First-principles data

Q: What does PBEsol give for Zr2CN in R-3m?
A: The density of states within about 0.4 eV of the Fermi energy is 0.256 states/eV per atom.

Task: estimate the PBEsol result for a scandium atom occupying a titanium lattice site (Sc_Ti) in Ti-Ru-Ni-Al compound TiRuNiAl in P4mm (25% Sc doping).
Answer: density of states within about 0.4 eV of the Fermi energy 0.392 states/eV per atom